Calculated properties

Crystal & Symmetry & Case & Functional & Result \\
\hline
scandium hafnium nitride (Sc$_{3}$Hf$_{4}$N$_{8}$) & R-3m & (0001) slab & r2SCAN & adsorption energy of intact H$_{2}$O (r²SCAN) -0.43 eV \\
rubidium tin telluride (Rb$_{2}$SnTe$_{4}$) & P-1 & - & HSE06 & calculated smallest direct gap 1.53 eV \\
Ag$_{7}$Au$_{11}$In$_{2}$ intermetallic & P-3m1 & - & r2SCAN & magnetic moment per atom 0.0 μB/atom \\
iron antimonide (Fe$_{2}$Sb) & P4/nmm & - & r2SCAN & shear modulus G 46 GPa; E-modulus 118 GPa \\
copper mercury aluminum telluride (Cu$_{2}$HgAl$_{2}$Te$_{5}$) & C222$_{1}$ & hydrogen at an interstitial site & the study of a defect in HSE06 (with r2SCAN+rVV10's lattice and size correction) & depth of the defect donor level from the conduction band edge (HSE06 hybrid functional) 1.13 eV; defect acceptor ionization energy E$_{A}$ − E$_{V}$ calculated with HSE06 0.56 eV; distance of the deepest charge transition level from the closer band edge, calculated with HSE06 0.56 eV; HSE06 formation energy of H_i⁺ at the VBM (H$_{2}$ gas reference) 1.34 eV \\
Ba4SrH4(CN2)3 & R-3m & - & HSEsol & atomic volume 19 Å^3/atom \\
rubidium strontium vanadium oxide (Rb$_{2}$SrV$_{2}$O$_{6}$) & I4/mmm & - & r2SCAN & shear modulus G 34 GPa; E-modulus 88 GPa \\
KCuZrTeSe$_{2}$ & C2/m & - & r2SCAN & atomic volume 27 Å^3/atom \\
Cu$_{24}$Al$_{7}$Sn intermetallic & Fm-3m & (110) slab & r2SCAN & surface formation energy 1.5 J/m² \\
SrNiCu intermetallic & Imma & - & r2SCAN+rVV10 & atomic volume 17 Å^3/atom \\
LiAgIn2S4 & I-4 & - & r2SCAN & atomic volume 24 Å^3/atom \\
thulium hafnium nitride (TmHfN$_{2}$) & P6$_{3}$/mmc & (10-11) slab & r2SCAN & WF 2.9 eV \\
tantalum niobium telluride (Ta$_{4}$Nb$_{3}$Te$_{14}$) & Ama2 & - & r2SCAN+rVV10 & sliding energy barrier 0.38 meV/Å²; barrier height for layer gliding (at the higher-barrier gap where there are two) 0.38 meV/Å² \\
lead scandium selenide (PbSc$_{2}$Se$_{4}$) & Pnma & (100) slab & r2SCAN+rVV10 & surface formation energy 0.5 J/m² \\
LuNi intermetallic & Cmcm & - & r2SCAN & rms Fermi velocity 5.00 10⁵ m/s; plasma energy along the a direction 4.70 eV; ω$_{p}$,b 3.60 eV; ω$_{p}$,c 5.58 eV \\
yttrium copper iodide (YCuI$_{4}$) & P4/nbm & - & r2SCAN+D4 & magnetic moment per atom 0.0 μB/atom \\
calcium terbium germanide (Ca$_{5}$Tb$_{4}$Ge$_{10}$) & Amm2 & (001) slab & r2SCAN & surface formation energy 0.5 J/m² \\
MoIr$_{5}$Pt$_{3}$ intermetallic & R-3m & - & r2SCAN & incompressibility 327 GPa \\
Al23O7 & P3m1 & - & r2SCAN+rVV10 & Wulff-shape surface energy Σγ_hkl A$_{hkl}$/ΣA_hkl 0.75 J/m²; surface area fraction of the dominant form on the equilibrium crystal shape 63 %; flatness of the Wulff polyhedron 3.2; crystal elongation from the Wulff construction 1; sphericity of the Wulff shape 0.71; energy of formation for a particle 5 nanometres in size -1.111 eV/atom \\
silver ruthenium oxide (Ag$_{4}$Ru$_{4}$O$_{13}$) & P2/c & (11-1) slab & r2SCAN & surface formation energy 0.9 J/m² \\
β-KrF$_{2}$ & P4$_{2}$/mnm & - & r2SCAN+rVV10 & average electron effective mass 1.23 mₑ \\
lanthanum yttrium oxide (La$_{2}$YO$_{3}$) & P-3m1 & (10-11) slab & r2SCAN+rVV10 & surface formation energy 1.3 J/m² \\
iron cobalt antimonide (FeCo$_{3}$Sb$_{4}$) & C2/m & - & r2SCAN & shear modulus G 58 GPa; E-modulus 139 GPa \\
Hg2Zn2Se3S & Pc & - & r2SCAN+rVV10 & incompressibility 62 GPa \\
LiVIr$_{2}$ intermetallic & Fm-3m & - & r2SCAN+rVV10 & shear modulus G 134 GPa; E-modulus 342 GPa \\
Be13C5N2 & C2 & - & r2SCAN & formation energy per atom -0.5 eV/atom \\
LiAl$_{5}$Sb$_{5}$I & Pmn2$_{1}$ & - & HSEsol & calculated smallest direct gap 1.76 eV; density 4.16 g/cm^3; formation energy with respect to competing phases 49 meV/atom \\
scandium iridium vanadium oxide (Sc$_{3}$IrV$_{4}$O$_{16}$) & C2/m & (001) slab & r2SCAN+U & adsorption energy for H$_{2}$O bound to a cationic metal or metalloid centre -1.37 eV; adsorption energy for NH$_{3}$ bound to a cationic metal or metalloid centre -1.38 eV; relative energy of adsorption ΔE$_{ad}$(H$_{2}$O) − ΔE$_{ad}$(NH$_{3}$) at a surface metal or metalloid ion 0.01 eV \\
copper oxide (Cu$_{3}$O$_{4}$) & P-1 & (111) slab & r2SCAN & surface formation energy 0.6 J/m² \\
CsLaTh2O6 & C2/m & (001) surface & DD-RSH-CAM, as a correction to r2SCAN & ionisation energy (DD-RSH-CAM) 3.25 eV; electron affinity χ calculated with DD-RSH-CAM -2.13 eV \\
L12 CoNi$_{3}$ & - & - & r2SCAN & incompressibility 213 GPa \\
RaSiP$_{2}$ & C2/c & - & r2SCANh & atomic volume 27 Å^3/atom \\